{"formula": "MgS", "sg": "P42/mnm", "case": "on the lattice of MgSe", "xc": "HISS", "calculated smallest direct gap [eV]": 4.346}
{"formula": "PbCl4", "sg": "C2/c", "case": "at 1.5 GPa", "xc": "LDA+SOC", "calculated smallest direct gap [eV]": 1.241}
{"formula": "In2SiO5", "sg": "#63", "xc": "DD-RSH-CAM+SOC", "calculated smallest direct gap [eV]": 5.244}
{"formula": "pyrite-type SiN2", "case": "biaxially strained by -2.4% in the (001) plane", "xc": "TASK", "calculated smallest direct gap [eV]": 6.812}
{"formula": "ordered Ge0.25Si0.75", "sg": "#156", "case": "under 4 GPa pressure", "xc": "B1WC", "calculated smallest direct gap [eV]": 1.608}
{"formula": "AgCu2SbSe4", "sg": "#121", "case": "lattice fixed to that of AgCu2PSe4", "xc": "HISS+SOC", "calculated smallest direct gap [eV]": 0.764}
{"formula": "InAl2P2Bi", "sg": "#8", "case": "lattice fixed to that of InAl2P2Sb", "xc": "B1WC", "calculated smallest direct gap [eV]": 1.381}
{"formula": "BaMo2O4", "sg": "#74", "xc": "WC", "calculated smallest direct gap [eV]": 0.394}
{"formula": "Ag2ZnSnS3Se", "sg": "Cm", "xc": "r2SCAN0", "calculated smallest direct gap [eV]": 2.139}
{"formula": "CuCdGaS3", "sg": "#8", "case": "biaxially strained by +3% in the (001) plane", "xc": "r2SCAN", "calculated smallest direct gap [eV]": 0.474}
{"formula": "MgHg2Zn2Te5", "sg": "R3m", "xc": "HSE06", "calculated smallest direct gap [eV]": 1.057}
{"formula": "Cs2TlIrCl6", "sg": "#225", "xc": "HSE06", "calculated smallest direct gap [eV]": 3.282}
{"formula": "AgTl3As2Se2", "sg": "P-4m2", "case": "on the lattice of AgIn3As2Se2", "xc": "PBEsol0", "remark": "doubtful: the run may have ended in a false, metastable or unconverged electronic or spin state", "calculated smallest direct gap [eV]": 0.701}
{"formula": "HgZn2SSe2", "sg": "#156", "xc": "HSE06", "calculated smallest direct gap [eV]": 1.016, "hole conductivity effective mass (directional harmonic mean) [m_0]": 0.280}
{"formula": "B2NP", "sg": "#122", "case": "biaxially strained by -2.4% in the (001) plane", "xc": "SOGGA11", "calculated smallest direct gap [eV]": 2.435}
{"formula": "PbTi2O5", "sg": "#59", "case": "lattice fixed to that of CaTi2O5", "xc": "evGW@r2SCAN", "calculated smallest direct gap [eV]": 5.019}